Simulation summary

Calculations on hexagonal La2AgCuSi2 (space group No. 187) with PET-OMat-S (machine-learned potential) yield a formation enthalpy of -0.58 eV/atom.